DFT results

Formula, Space group, System, Theory, DOS within ~0.4 eV of EF [states/eV per atom]
NbS, P3m1, "Nb-site Si, 1 of 18 replaced", DFT-PBEsol, 0.575